compound, space group, system, theory, theoretical VBM–CBM gap [eV]
Ga2In2PSb3, "P3m1, #156", keeping the In2Ga2AsSb3 lattice, HSE06, 0.00
Sr4Sb2O, "I4mm, #107", uniaxial [001] strain of +1%, HSE06, 1.55